| Compound | Case | Theory | Remark | Free-surface segregation energy, solute on the AlN fracture surface, referenced to a substitutional site in bulk iridium (negative if bound) [eV] |
|---|---|---|---|---|
| manganese segregated at the Ir(111)∥N-terminated wz-AlN(000-1) coincidence interface | one solute atom per 0.77 nm², matched at 4:3 surface cells, rotated by 30°, AlN strained by 1% and 1% | r2SCAN meta-GGA | not checked against measurements; an idealized interface, with no sites tried inside the AlN; the fracture surfaces are metastable; includes a transfer of charge that parted faces wouldn't have | -1.43 |